Calculations on Mg substituting for Si at the (011) twin boundary in MnP-type NiSi (1.51 solute atoms per nm²) with DFT (PBEsol) (remark: not checked against measurements; the solute's site lies off the boundary plane) yield a segregation energy from the same sort of site in bulk NiSi (negative if bound) (most stable site) of 0.10 eV.